Computed values

crystal & system & theory & remark & result \\
\hline
initially bare amorphous HfO2, then modified (O replaced by 2 Br: 2.5 per nm²) & recoil ejection of HfBr from the surface, kick along the outward normal to the group HfBr as a whole with ligands that it shared with its neighbours, which has 3 Hf-O, 3 Hf-Br and 1 Br-Hf bonds to the surface and whose Hf lies 1.62 Å below the highest atom, 1.19 nm² cell at 0 K & RPBE on r2SCAN geometries & not checked against measurements; a learned potential made the glass & frozen-geometry removal energy E$_{rem}$ of neutral HfBr 15.83 eV \\
(0001) surface of ruthenium, initially bare, with 1.3 oxygen atoms added per square nanometer & recoil ejection of O from the surface, 0.76 nm² slab at 0 K, outermost O launched along the outward normal, 3 bonds to substrate Ru & PBEsol on r2SCAN geometries & the same calculation in r2SCAN missed its lab check on differences between elements' cohesive energies & energy to remove a neutral O atom to infinity without relaxation 6.89 eV \\
(111) surface of copper, initially bare, with 4.6 nitrogen atoms added per square nanometer & recoil ejection of N from the surface, outward normal impulse on the nitrogen atom, bound to the surface via 4 copper neighbors and recessed 0.03 Å from the highest atom, 0.66 nm² simulation cell at 0 K & DFT (r2SCAN) & this method missed its lab check on differences between elements' cohesive energies & energy to remove a neutral N atom to infinity without relaxation 4.82 eV \\
rearranged form of fluorinated wurtzite ZnO(10-10), with F & recoil ejection of ZnF from the surface, kick along the outward normal to the group ZnF as a whole with ligands that it shared with its neighbours, which has 3 Zn-F, 1 Zn-O and 1 F-Zn bonds to the surface and whose Zn lies 1.34 Å below the highest atom, 1.34 nm² cell at 0 K & RPBE on r2SCAN geometries & not checked against measurements & frozen-geometry removal energy E$_{rem}$ of neutral ZnF 5.94 eV \\
initially bare Al(111), then modified (added Cl: 10.9 per nm²) & recoil ejection of AlCl2 from the surface, kick along the outward normal to the group AlCl2 as a whole, which has 2 Al-Cl bonds to the surface and whose Al lies 1.96 Å below the highest atom, 0.83 nm² cell at 0 K & r2SCAN+rVV10 on r2SCAN geometries & the same calculation in r2SCAN missed its lab check on differences between elements' cohesive energies & frozen-geometry removal energy E$_{rem}$ of neutral AlCl$_2$ 3.93 eV \\
AlN(10$\bar{1}$0) with one NH$_2$ on each top Al and one H on each top N & recoil ejection of Al(NH2) from the surface, whole Al(NH$_2$) group kicked along the outward surface normal, 3 Al–N bonds to the surface, group's Al atom 2.49 Å below the topmost atom, 0.93 nm² cell, 0 K & PBEsol on r2SCAN geometries & not checked against measurements & frozen-geometry removal energy E$_{rem}$ of neutral Al(NH$_2$) 9.54 eV \\
WO$_3$(001) (monoclinic, clean surface) & recoil ejection of WO from the surface, whole WO group kicked along the outward surface normal, 5 W–O bonds to the surface, group's W atom 1.65 Å below the topmost atom, 1.08 nm² cell, 0 K & RPBE on r2SCAN geometries & not checked against measurements & frozen-geometry removal energy E$_{rem}$ of neutral WO 17.48 eV \\
uncovered Cu$_2$O(111) substrate & recoil ejection of O from the surface, outward normal impulse on the oxygen atom, bound to the surface via 4 copper neighbors and recessed 1.14 Å from the highest atom, 1.24 nm² simulation cell at 0 K & DFT (r2SCAN) & not checked against measurements & energy to remove a neutral O atom to infinity without relaxation 6.71 eV \\
GaAs(100)-(2×2), ending in As-S pairs & recoil ejection of Ga from the surface, kick along the outward normal to Ga, 3 Ga-As and 1 Ga-S bonds to the surface, 1.50 Å below the highest atom, 1.28 nm² cell at 0 K & HSE06 on r2SCAN geometries & not checked against measurements & energy to remove a neutral Ga atom to infinity without relaxation 6.62 eV \\
β-Si3N4(0001) with 6.0 NH2 and 6.0 NH per nm², then modified (NH2 replaced by Br: 0.7 per nm²) & recoil ejection of SiBr from the surface, kick along the outward normal to the group SiBr as a whole, which has 3 Si-N bonds to the surface and whose Si lies 2.30 Å below the highest atom, 1.50 nm² cell at 0 K & PBEsol on r2SCAN geometries & not checked against measurements & frozen-geometry removal energy E$_{rem}$ of neutral SiBr 12.94 eV \\
F-modified MgO(100) (O → 2 F, 0.7 per nm²), initially bare & recoil ejection of MgF2 from the surface, outward-normal kick to the whole MgF$_2$ group incl. shared ligands, 4 Mg-O and 5 F-Mg bonds to the surface, Mg 1.41 Å below the highest atom, 1.41 nm² cell, 0 K & RPBE on r2SCAN geometries & not checked against measurements & frozen-geometry removal energy E$_{rem}$ of neutral MgF$_2$ 11.60 eV \\
bare bixbyite In2O3(111) & recoil ejection of O from the surface, 1.78 nm² slab at 0 K, outermost O launched along the outward normal, 3 bonds to substrate In & RPBE on r2SCAN geometries & not checked against measurements; not converged with the k-mesh & energy to remove a neutral O atom to infinity without relaxation 5.28 eV \\
(100) silicon substrate, originally bare with buckled dimers in a p(2×2) pattern, that has taken up 8.5 × 10¹⁴ H atoms cm⁻² & recoil ejection of SiH2 from the surface, recoil group: whole SiH$_2$, direction: outward normal, Si-Si bonds to surface: 2, depth of group's Si below highest atom: 1.28 Å, cell: 1.18 nm², temperature: 0 K & r2SCAN+rVV10 on r2SCAN geometries & the same calculation in r2SCAN missed its lab check on differences between elements' cohesive energies & frozen-geometry removal energy E$_{rem}$ of neutral SiH$_2$ 5.27 eV \\
initially bare diamond(100), with symmetric dimers (2×1), then modified (added F: 15.8 per nm²) & recoil ejection of F from the surface, topmost F, bonded to 1 surface C atom, initial velocity along the outward normal, 1.01 nm² supercell, T = 0 K & r2SCAN+rVV10 on r2SCAN geometries & the same calculation in r2SCAN missed its lab check on differences between elements' cohesive energies & energy to remove a neutral F atom to infinity without relaxation 4.84 eV \\
rearranged form of amorphous Al2O3 with OH, then modified (added HCl: 3.6 per nm²) & recoil ejection of Cl from the surface, kick along the outward normal to the Cl atom, which has no covalent bonds to the surface and is outermost, 1.11 nm² cell at 0 K & r2SCAN+rVV10 on r2SCAN geometries & not checked against measurements; it's an ion on the surface but leaves neutral, so this includes moving an electron; a learned potential made the glass & energy to remove a neutral Cl atom to infinity without relaxation 5.56 eV \\
rearranged form of fluorinated rutile TiO2(110), with terminal F and bridging F & recoil ejection of F from the surface, kick along the outward normal to the F atom, which has 1 F-Ti bond to the surface and is outermost, 1.15 nm² cell at 0 K & r2SCAN+rVV10 on r2SCAN geometries & not checked against measurements & energy to remove a neutral F atom to infinity without relaxation 5.81 eV \\
bare tetragonal SrTiO3(001), SrO-ended & recoil ejection of Sr from the surface, outward normal impulse on the strontium atom, bound to the surface via 8 oxygen neighbors and recessed 0.19 Å from the highest atom, 1.21 nm² simulation cell at 0 K & PBEsol on r2SCAN geometries & not checked against measurements & energy to remove a neutral Sr atom to infinity without relaxation 10.41 eV \\
monolayer of MoS2, with one top S in 16 missing & recoil ejection of Mo from the surface, outward normal impulse on the molybdenum atom, bound to the surface via 6 sulfur neighbors and recessed 1.55 Å from the highest atom, 1.40 nm² simulation cell at 0 K & HSE06 on r2SCAN geometries & not checked against measurements & energy to remove a neutral Mo atom to infinity without relaxation 13.77 eV \\
reconstructed a-InGaZnO$_4$ surface with OH, where Br has displaced OH at 0.9 per square nanometre & recoil ejection of Br from the surface, topmost Br, bonded to 1 surface In atom, initial velocity along the outward normal, 1.16 nm² supercell, T = 0 K & PBEsol on r2SCAN geometries & not checked against measurements; a learned potential made the glass & energy to remove a neutral Br atom to infinity without relaxation 3.74 eV \\
Cl/NiAl(110) at a coverage of 4.3 atoms/nm² on the initially bare surface & recoil ejection of Al from the surface, kick along the outward normal to the Al atom, which has 6 Al-Ni, 4 Al-Al and 1 Al-Cl bonds to the surface and lies 1.92 Å below the highest atom, 0.92 nm² cell at 0 K & r2SCAN+rVV10 on r2SCAN geometries & not checked against measurements & energy to remove a neutral Al atom to infinity without relaxation 6.06 eV \\
fluorinated monoclinic ZrO2(-111), with 18.0 F per nm² & recoil ejection of ZrF from the surface, kick along the outward normal to the group ZrF as a whole, which has 3 Zr-O and 4 Zr-F bonds to the surface and whose Zr lies 1.80 Å below the highest atom, 1.33 nm² cell at 0 K & PBEsol on r2SCAN geometries & not checked against measurements & frozen-geometry removal energy E$_{rem}$ of neutral ZrF 19.70 eV \\
(101) face of α-cristobalite SiO$_2$ carrying 4.9 F per nm² and then 0.6 added HF per nm² & recoil ejection of OH from the surface, outward momentum normal to the surface imparted to the entire OH moiety, attached via 1 O–Si bond with its O lying 0.61 Å beneath the topmost atom, 1.63 nm² simulation cell, 0 K & HSE06 on r2SCAN geometries & not checked against measurements & frozen-geometry removal energy E$_{rem}$ of neutral OH 5.93 eV \\
initially clean asymmetric-dimer Ge(100)-p(2×2) with HCl added to a coverage of 1.6 × 10¹⁴ cm⁻² & recoil ejection of Cl from the surface, topmost Cl, bonded to 1 surface Ge atom, initial velocity along the outward normal, 1.28 nm² supercell, T = 0 K & RPBE on r2SCAN geometries & the same calculation in r2SCAN missed its lab check on differences between elements' cohesive energies & energy to remove a neutral Cl atom to infinity without relaxation 3.42 eV \\
(110) surface of molybdenum, initially bare, with 7.2 hydrogen atoms added per square nanometer & recoil ejection of H from the surface, 0.84 nm² slab at 0 K, outermost H launched along the outward normal, 3 bonds to substrate Mo & PBEsol on r2SCAN geometries & the same calculation in r2SCAN missed its lab check on differences between elements' cohesive energies & energy to remove a neutral H atom to infinity without relaxation 3.30 eV \\